Task: estimate the r2SCAN meta-GGA result for CaSi8Y3 in P-4m2.
Answer: elastic modulus c11 112 GPa, elastic modulus c12 39.3 GPa, elastic modulus c13 76.8 GPa, elastic modulus c33 188 GPa, elastic modulus c44 43.1 GPa and elastic modulus c66 21.2 GPa

Task: estimate the r2SCAN meta-GGA result for BaF6Pd in R-3m.
Answer: m_n* parallel to the (001) plane 3.5 m0 and electron m* (∥ c) 2.0 m0

Task: estimate the r2SCAN meta-GGA result for AgAuCu2 in P4/mmm.
Answer: reflectance (λ = 450 nm) 52 %, reflectance (λ = 550 nm) 66 %, reflectance (λ = 633 nm) 80 % and reflectance (λ = 650 nm) 83 %

Q: What does r2SCAN meta-GGA give for HfZrPt2Cu2In2 in P-4m2?
A: The DOS at E_F with SOC is 0.34 per eV per atom.

Task: estimate the r²SCAN+rVV10 result for Bi2LaRb3S6 in C2/m.
Answer: average Bader charge of Rb 0.80 e, average Bader charge of La 1.92 e, average Bader charge of Bi 1.38 e and average Bader charge of S -1.18 e

Q: What does GW (G0W0 from r²SCAN) give for ordered Mg0.5Cd0.5Te in P-4m2?
A: The calculated lowest direct bandgap is 2.85 eV, the quasiparticle renormalization factor Z at the VBM is 0.78, the quasi-particle pole strength at the conduction band bottom is 0.80, the bandgap calculated with spin–orbit coupling (SOC) is 2.59 eV and the calculated minimum direct band gap with spin-orbit coupling is 2.59 eV.

Q: What does r2SCAN meta-GGA give for Ag2TeO4 in Pbam?
A: The electric field gradient V_zz at Ag is -4.40 ×10²¹ V/m², the η of the EFG at Ag is 0.05, the electric field gradient V_zz at Te is -26.5 ×10²¹ V/m² and the η of the EFG at Te is 0.44.

Task: estimate the r²SCAN+rVV10 result for AgCaCl5Hg in C2/c.
Answer: convex hull distance ΔE_hull 89 meV atom⁻¹, atomization energy per atom 3.03 eV atom⁻¹, ρ_calc 3.74 g cm⁻³ and formation energy E_f calculated with spin–orbit coupling (SOC) -1.445 eV atom⁻¹

Task: estimate the r2SCAN meta-GGA result for NiScZr in Pnma.
Answer: shear modulus μ 36.6 GPa, elastic modulus (E) 97.8 GPa, Poisson ratio 0.34, ρ_calc 5.73 g cm⁻³, K 99.7 GPa and A_U 0.42

Task: estimate the r2SCAN meta-GGA result for Ga2IrSc6 in Immm.
Answer: ω_p 1.82 eV, root-mean-square Fermi velocity 2.29 ×10⁵ m/s, electrical resistivity times electron MFP 38.5 ×10⁻¹⁶ Ω m², plasma frequency along the direction where it is lowest 0.96 eV, maximum Drude plasma frequency 2.26 eV and electrical resistivity times electron mean free path (ρ·λ) for transport along the best axis 25.5 ×10⁻¹⁶ Ω m²

Task: estimate the r2SCAN meta-GGA result for Au4Er in I4/m.
Answer: DOS at E_F with SOC 0.28 per eV per atom

Q: What does r2SCAN meta-GGA give for YSc3C2Te2 in P3m1?
A: The average Bader charge of Y is 1.77 e, the average Bader charge of Sc is 1.71 e, the average Bader charge of C is -2.23 e and the average Bader charge of Te is -1.22 e.

Task: estimate the r2SCAN meta-GGA result for ordered Hf0.5Ti0.5Rh in P4/mmm.
Answer: volume per atom 15.9 A^3/atom

Task: estimate the HSE06 hybrid DFT result for NaSrCeBr6 in P-31c.
Answer: largest unsigned sphere-projected magnetic moment among cerium sites 0.99 μB

Task: estimate the r2SCAN meta-GGA result for CoZn2Si in P63/mmc.
Answer: wavelength of the dip in R(λ) 420 nm and reflectivity at the bottom of the spectral dip 43 %

Task: estimate the r2SCAN meta-GGA result for O6Rh2U in P42/mnm.
Answer: electric field gradient V_zz at Rh 5.11 ×10²¹ V/m² and η of the EFG at Rh 0.45